Calculated properties

compound	symmetry	case	method	remark	result	experiment
Ge₃Si₇	P1, triclinic	neutral V_Si (site 1 of 7), 30-atom cell	GGA-PBE	-	mean outward shift of the defect site's first shell of neighbours -0.448 Å; largest shift of a host atom 1.097 Å	-
SeS₁₁	C2, monoclinic	-	PBE+D3(BJ)	doubtful: the cell and its end members may not have kept one structure	energy of mixing from Se and S in the P3121 structure 12.18 meV/atom	-
Al4P2AsSb	Pm	-	GFN1-xTB (tight binding)	-	volume 22.2 Å³ per atom	-
powellite (CaMoO₄)	-	(001) slab, 8.5 Å film	MACE-MPA-0 (machine-learned potential)	-	surface energy 0.48 J/m²	-
Sn₃S₅Se	Cm, monoclinic	2D sheet, 2 layers	PBEsol+D3(BJ)	doubtful	ionization potential 6.12 eV	-
GaAl4Sb5	Imm2	(100) surface, 8.7 Å film	TPSS	doubtful: it includes the strain energy of another functional's geometry	surface energy 0.53 J/m²	-
chalcopyrite CuGaSe₂	I4̄2d, tetragonal	neutral V_Se, 32-atom cell, from the pure elements	PET-MAD-S 1.6+D3(BJ) (machine-learned potential)	-	defect formation energy 2.88 eV	-
ZnInGaTe4	I-4	-	DFT-LDA	-	energy of formation -0.33 eV per atom	-
Co3O4	Fd-3m	neutral Co vacancy (6-fold site), 28-atom cell	GGA-PBE	doubtful	net spin moment of the cell 0.287 μB; largest spin moment on one atom 2.396 μB	-
SnBiSbTe₄	R3m, rhombohedral	As_Te (next to 3 Bi and 3 Sn), 1 in 16	rev-vdW-DF2	-	lattice constant a 4.366 Å; lattice constant c 41.37 Å; mean distance from the doped site to its 6 nearest neighbours 3.030 Å; change in volume per atom -2.480 %	-
B31 NiSi (001) surface	-	5.5 Å film	r2SCAN meta-GGA	-	work function 4.30 eV	NiSi (Pnma): work function 4.82 eV
WMoS2Te2	P-6m2	neutral Mo vacancy, 24-atom cell, from the pure elements	PET-MAD-S 1.6 (machine-learned potential)	doubtful: it includes the strain energy of another functional's geometry	defect formation energy 2.36 eV	-
SnSi₂Ge₃ (100) surface	I4̄m2, tetragonal	4.1 Å film, hydrogen-capped	GGA-PBE	-	ionization potential 4.67 eV	-
alpha-cristobalite SiO₂	-	neutral V_O, 24-atom cell	LAK	-	calculated widest gap near the Fermi level 5.908 eV; calculated gap between filled and empty levels 5.908 eV	undoped SiO2 (amorphous, fused silica): band gap 8.9 eV
Bi₄Sb₂Te₉	C2/m, monoclinic	-	PBE+D3(BJ)	-	lattice constant a 22.60 Å; lattice constant b 4.346 Å; lattice constant c 11.25 Å; density 7.479 g/cm³; mean distance to the nearest neighbour 3.065 Å; β of the conventional cell 116.5 °	-
CaCd2As2	P-3m1	(11-20) surface, 6.7 Å film	GGA-PBE	-	mean distance to the nearest neighbour 2.768 Å; distance between the film's outermost nuclei 4.860 Å; shortest distance between two atoms 2.713 Å	-
AgSbBr₄	P2/m, monoclinic	-	PBE+D3(BJ)	-	energy of formation -0.69 eV per atom	-
LaAu (110) surface	Pm3̄m, cubic	5.3 Å film	RPBE	-	density of states within about 0.2 eV of the Fermi level 1.175 states/eV per atom	-
WGeSi (110) surface	I4mm, tetragonal	6.9 Å film	vdW-DF	doubtful	density of states within about 0.2 eV of the Fermi level 0.599 states/eV per atom	-
LuAu₂In	Fm3̄m, cubic	Al_In, 1 in 8	r2SCAN meta-GGA	-	density of states within about 0.4 eV of the Fermi level 0.349 states/eV per atom	-
TiCo (110) surface	Pm3̄m, cubic	8.3 Å film	GGA-PBEsol	doubtful	density of states within about 0.2 eV of the Fermi level 0.894 states/eV per atom; largest spin moment on one atom 0.001 μB	-
ZrSeTe	P3m1	sheet, 5 layers	DFT-LDA	-	density of states within about 0.2 eV of the Fermi level 0.262 states/eV per atom	-
Na₁₀In₂Se₃S₅	P1, triclinic	-	MACE-MPA-0 (machine-learned potential)	-	volume 25.4 Å³ per atom	-
CsKY2Cd2N4	I-42m	-	GGA-PBEsol	doubtful: the gap is so narrow that the bands may be inverted	mean electron mass 0.24 electron masses	-
Si4C3Ge	P-43m	-	GGA-PBE	-	lattice constant a 4.687 Å	-
BiSbTe₃	P2/m, monoclinic	-	r2SCAN meta-GGA	doubtful: it includes the strain energy of another functional's geometry	energy of formation -0.18 eV per atom	-
HfPtSe4	C2/m	-	PBE+D3(BJ)	-	mean spacing of the layers 6.027 Å	-
L10 NiFe (110) surface	-	5.2 Å film	GGA-PBEsol	-	net moment 1.74 μB per atom	-
Heusler LiPd₂Ga (110) surface	Fm3̄m, cubic	4.2 Å film	GGA-PBEsol	-	calculated band gap 0.00 eV	-
Li4CaMgSi2	R3m	neutral Ca-on-Li antisite (next to 3 Li and 3 Si), 32-atom cell, from the pure elements	GGA-PBE	doubtful: it includes the strain energy of another functional's geometry	defect formation energy 0.39 eV	-
LaCo2Ge	R-3m	-	GGA-PBE	-	mean Fermi velocity 2.883 10⁵ m/s	-
ScAlIn₂O₆	R3, rhombohedral	-	GGA-PBE	doubtful: it includes the strain energy of another functional's geometry	energy of mixing from ScInO3 and AlInO3 in the R32 structure 0.571 meV/atom	-